First-principles data

We ran r2SCAN on a cerium atom occupying an indium lattice site in ordered In0.5Al0.5P (No. 115) and found that its nearest-neighbour Ce–P distance, charge state +1 is 2.66 Å, its Δr(Ce) from the lattice site, q = +1 is 0.42 Å, its nearest-neighbour Ce–P distance, charge state 0 is 2.74 Å and its Δr(Ce) from the lattice site, q = 0 is 0.08 Å.